{"formula": "silver hexafluorotitanate (Ag₂TiF₆)", "sg": "P4₂/mnm, tetragonal", "xc": "DFT-r2SCAN", "E_form [eV atom⁻¹]": -2.6}
{"formula": "Pb₂Au₄O₈(O₂)", "sg": "P2/c, monoclinic", "xc": "r²SCAN+rVV10", "max. atomic moment [Bohr magnetons]": 0.55, "magnetic polarization J [T]": 0.00, "min(E_non-FM) − E_FM [meV per magnetic atom]": -19}
{"formula": "Sb(TeO₃)Cl", "sg": "R32, rhombohedral", "xc": "derived from diffusion Monte Carlo on cohesion (with LDA's fixed nodes) and from the RPA on formation and cohesion (on r²SCAN's orbitals)", "RPA underbinding in the cohesive energy [eV atom⁻¹]": 0.07}
{"formula": "Ba₃P₄", "sg": "Fdd2, orthorhombic", "xc": "DFT-r2SCAN", "magnetic moment [μ_B/atom]": 0.0}
{"formula": "Nb₅Ru₄B", "sg": "C2/m, monoclinic", "xc": "DFT-r2SCAN", "magnetic moment [μ_B/atom]": 0.0}
{"formula": "Mo₂CoAs₃", "sg": "P6₃/mmc, hexagonal", "xc": "r²SCAN+rVV10", "E_form [eV atom⁻¹]": -0.3}
{"formula": "GaGe₃N₅", "sg": "Pm, monoclinic", "case": "nonmagnetic calculation", "xc": "DFT-r2SCAN", "cell volume per atom [Å³ per atom]": 12}
{"formula": "LaInSe₃", "sg": "Cmcm, orthorhombic", "xc": "r²SCAN+rVV10", "mass density [g/cc]": 6.32, "energy above the convex hull of competing phases [meV/atom]": 10, "cohesive energy (E_coh) [eV atom⁻¹]": 4.51, "measured": "LaInSe3 (hexagonal): density 5.78 g/cm³ (directly measured density, not X-ray)"}